Simulation summary

According to r2SCAN+rVV10, full-Heusler Ba2AuSb (temperature: 300 K) has a frequency below which heat is carried in 100 nm grains (50%) of 59 cm-1 and a frequency below which heat is carried in 100 nm grains (90%) of 105 cm-1.
At the r2SCAN meta-GGA level, CeZnSbO (space group P4/nmm, #129) (temperature: 300 K) shows a frequency below which heat is carried in 100 nm grains (50%) of 57 cm-1 and a frequency below which heat is carried in 100 nm grains (90%) of 291 cm-1.
At the r2SCAN meta-GGA level, BiMgIO6 (space group P312, #149) (temperature: 600 K) shows a frequency below which heat is carried in 100 nm grains (50%) of 73 cm-1 and a frequency below which heat is carried in 100 nm grains (90%) of 463 cm-1.
According to r2SCAN meta-GGA, MgAl2GeN4 (space group I-42m, #121) (temperature: 600 K) has a frequency below which heat is carried in 100 nm grains (50%) of 168 cm-1 and a frequency below which heat is carried in 100 nm grains (90%) of 397 cm-1.
At the r2SCAN meta-GGA level, CoAuS2 (space group P6_3/mmc, #194) (temperature: 600 K) shows a frequency below which heat is carried in 100 nm grains (50%) of 144 cm-1 and a frequency below which heat is carried in 100 nm grains (90%) of 251 cm-1.
According to r2SCAN meta-GGA, Ca6PdO8 (space group Fm-3m, #225) (temperature: 300 K) has a frequency below which heat is carried in 100 nm grains (50%) of 111 cm-1 and a frequency below which heat is carried in 100 nm grains (90%) of 275 cm-1.
According to r2SCAN meta-GGA, Ce2AuP2O (space group P-1) (at 300 K) has a frequency below which heat is carried in 100 nm grains (50%) of 48 cm-1 and a frequency below which heat is carried in 100 nm grains (90%) of 130 cm-1.
According to r2SCAN+rVV10, SrMg2Sb2 (space group P-3m1, #164) (temperature: 300 K) has a frequency below which heat is carried in 100 nm grains (50%) of 68 cm-1 and a frequency below which heat is carried in 100 nm grains (90%) of 102 cm-1.